| formula | space group | case | functional | remark | density of states within about 0.4 eV of the Fermi level [states/eV per atom] |
|---|---|---|---|---|---|
| HfTa3N6 | P21/m, monoclinic | neutral Ta vacancy defect (site 1 of 3), 40-atom cell | r2SCAN+SOC | - | 0.173 |
| Ta2NbMoSe8 | Imm2 | neutral Ta interstitial, 24-atom cell | LDA | doubtful: the cells may differ in a second way, such as a distortion that only some of them made, so their differences needn't come from the stated change | 0.448 |
| Zr6PtSb2 | P31m | - | LDA | - | 0.774 |
| ordered CuIn1.5Ga0.5 | P-4m2, tetragonal | neutral In vacancy defect (site 2 of 3), 24-atom cell | r²SCAN | - | 0.354 |